Calculated properties

Task: estimate the r²SCAN result for an As vacancy near the pseudomorphic In0.5Ga0.5P/GaAs(001) interface (depth 7.7 Å in GaAs from interface 1, 4 Ga nearest neighbours) (remark: one site in one model; the defect moves or rebonds away from this site; not converged with the cell's size; the same calculation in HSE06 missed its lab check).
Answer: effective correlation energy U (negative for negative-U behavior), charge state -1 0.33 eV and effective correlation energy U (negative for negative-U behavior), charge state -2 -0.24 eV

Task: estimate the HISS result for interstitial-type O defect near the interface of an orthorhombic Hf0.5Zr0.5O2(100) layer on non-crystalline SiO2 (1.2 Å into amorphous SiO2 from interface 1, bonded to 1 O + 1 Si at charge +2 and to 1 Hf + 1 Si at charge -2) (remark: one site in one model; includes a wider rearrangement of the stack; the defect moves or rebonds away from this site; its depth differs with its charge; the same calculation in HSE06 missed its lab check).
Answer: effective correlation energy U (negative for negative-U behavior), charge state +1 1.14 eV and effective correlation energy U (negative for negative-U behavior), charge state 0 0.95 eV